Computed values

Q: What does SevenNet-l3i5 (machine-learned potential) give for orthorhombic HfZrTi₂O₈ in No. 47 (remark: doubtful: the cell and its end members may not have kept one structure)?
A: The energy of mixing from ZrTiO4 and HfTiO4 in the Pmmm structure is 1.218 meV/atom.